{"formula": "AsS3Ta20W4", "sg": "P4mm, tetragonal", "xc": "r2SCAN meta-GGA", "formation energy [eV/atom]": -0.30}
{"formula": "AlNi6V3", "sg": "P2_1/m, monoclinic", "xc": "r2SCAN meta-GGA", "formation energy [eV/atom]": -0.27}
{"formula": "AsSc2Si", "sg": "Cmcm, orthorhombic", "xc": "r2SCAN+rVV10", "formation energy [eV/atom]": -1.22}
{"formula": "Co3MnNbTe4", "sg": "Cm, monoclinic", "xc": "r2SCAN meta-GGA", "formation energy [eV/atom]": -0.21}